First-principles data

[PBE] Mg3ZnCd2S3Se3 [Cm]: mean distance from Zn to its 4 nearest neighbours = 2.424 Å, mean distance from Cd to its 4 nearest neighbours = 2.614 Å
[PBEsol] Mg3ZnHg2O6 [C2, No. 5]: mean distance from Zn to its 4 nearest neighbours = 1.983 Å, mean distance from Hg to its 4 nearest neighbours = 2.238 Å
[r2SCAN] Mg2Zn3CdO6 [Cm, No. 8]: mean distance from Zn to its 4 nearest neighbours = 1.986 Å, mean distance from Cd to its 4 nearest neighbours = 2.168 Å
[PBE] MgZnSi2N4 [Pc]: mean distance from Zn to its 4 nearest neighbours = 2.078 Å, mean distance from Mg to its 4 nearest neighbours = 2.095 Å
[PBE] Zn3CdSSeTe2 [Pmm2, No. 25]: mean distance from Zn to its 4 nearest neighbours = 2.573 Å
[PBEsol] Zn2Cd2S3Se [Cm, No. 8]: mean distance from Zn to its 4 nearest neighbours = 2.371 Å, mean distance from Cd to its 4 nearest neighbours = 2.542 Å
[PBEsol] Mg2Zn2CdO5 [Cm, No. 8]: mean distance from Zn to its 4 nearest neighbours = 1.984 Å, mean distance from Cd to its 4 nearest neighbours = 2.187 Å
[PBEsol] MgZnLa4O8 [Cmmm]: mean distance from Zn to its 4 nearest neighbours = 1.955 Å
[PBEsol] MgCd2Zn3O6 [Cm, No. 8]: mean distance from Zn to its 4 nearest neighbours = 1.993 Å
[r2SCAN] ZnCdGeSiO6 [Pc, No. 7]: mean distance from Zn to its 4 nearest neighbours = 2.111 Å, mean distance from Cd to its 4 nearest neighbours = 2.238 Å
[PBEsol] K2Zn2O3 [P21/c, No. 14]: mean distance from Zn to its 4 nearest neighbours = 2.003 Å
[PBE] Cd2Hg2MgZn3Se8 [Cm, No. 8]: mean distance from Zn to its 4 nearest neighbours = 2.506 Å, mean distance from Mg to its 4 nearest neighbours = 2.594 Å
[PBEsol] Cd2MgZn7Te10 [Pm]: mean distance from Zn to its 4 nearest neighbours = 2.649 Å, mean distance from Mg to its 4 nearest neighbours = 2.754 Å
[PBE] Cd3Zn5S5Se3 [Cm, No. 8]: mean distance from Zn to its 4 nearest neighbours = 2.428 Å
[PBEsol] MgCd2Zn2HgO6 [Cm, No. 8]: mean distance from Zn to its 4 nearest neighbours = 1.997 Å, mean distance from Hg to its 4 nearest neighbours = 2.254 Å
[r2SCAN] MgZnCd2O4 [Pm, No. 6]: mean distance from Zn to its 4 nearest neighbours = 1.985 Å, mean distance from Cd to its 4 nearest neighbours = 2.206 Å
[PBEsol] MgZn4O5 [Cm, No. 8]: mean distance from Zn to its 4 nearest neighbours = 1.976 Å
[r2SCAN] Mg2ZnCd5O8 [Cm, No. 8]: mean distance from Zn to its 4 nearest neighbours = 1.994 Å, mean distance from Cd to its 4 nearest neighbours = 2.205 Å
[LDA] Mg3Zn4CdS8 [Pm, No. 6]: mean distance from Zn to its 4 nearest neighbours = 2.325 Å, mean distance from Cd to its 4 nearest neighbours = 2.472 Å
[r2SCAN] MgZnCdO3 [Cm]: mean distance from Zn to its 4 nearest neighbours = 1.973 Å, mean distance from Cd to its 4 nearest neighbours = 2.180 Å
[PBEsol] zinc metagermanate [Cm, No. 8]: mean distance from Zn to its 4 nearest neighbours = 1.983 Å
[PBE] Mg3ZnGe2Si2N8 [P1]: mean distance from Zn to its 4 nearest neighbours = 2.064 Å
[PBE] Zn3CdS2Se2 [Pm]: mean distance from Zn to its 4 nearest neighbours = 2.443 Å, mean distance from Cd to its 4 nearest neighbours = 2.583 Å
[r2SCAN] Mg3ZnCd2O6 [Pm, No. 6]: mean distance from Zn to its 4 nearest neighbours = 1.981 Å, mean distance from Cd to its 4 nearest neighbours = 2.185 Å
[PBEsol] CdZnTe2 [Cm]: mean distance from Zn to its 4 nearest neighbours = 2.641 Å
[PBE] CdMg3ZnO5 [Cm]: mean distance from Zn to its 4 nearest neighbours = 2.018 Å, mean distance from Mg to its 4 nearest neighbours = 1.996 Å
[PBEsol] MgCdZn2O4 [Pm, No. 6]: mean distance from Zn to its 4 nearest neighbours = 1.997 Å
[PBEsol] ZnCd3S3Se [Cm, No. 8]: mean distance from Zn to its 4 nearest neighbours = 2.394 Å, mean distance from Cd to its 4 nearest neighbours = 2.543 Å